DFT results

According to r²SCAN+rVV10, the reaction O-H* + SiMe3(NEt2) → O-SiMe2(NEt2)* + CH4 (first ligand exchange) on amorphous SiO2 with 4.1 OH per nm² (1.45 nm² cell) (remark: one patch of a glass that a learned potential made) has a transition-state interatomic distance of the H–C bond made in the reaction of 1.26 angstrom, a transition-state interatomic distance of the Si–O bond made in the reaction of 3.18 angstrom, a TS bond length of the O–H bond that is cleaved of 1.41 angstrom, a TS bond length of the Si–C bond that is cleaved of 2.12 angstrom and a lower bound on the TS imaginary frequency of 670 1/cm.
According to r²SCAN+rVV10, the reaction N-H* + N-GaMe2* → (N)2GaMe* + CH4 (later ligand exchange; following N-H* + GaMe3 → N-GaMe2* + CH4; the grafted Ga is bonded to one N and one NH2 of the surface) on GaN(10-10), with one NH2 on each top Ga and one H on each top N (0.99 nm² cell) has a transition-state interatomic distance of the H–C bond made in the reaction of 1.41 angstrom, a TS bond length of the N–H bond that is cleaved of 1.35 angstrom, a TS bond length of the Ga–C bond that is cleaved of 2.35 angstrom and a lower bound on the TS imaginary frequency of 1291 1/cm.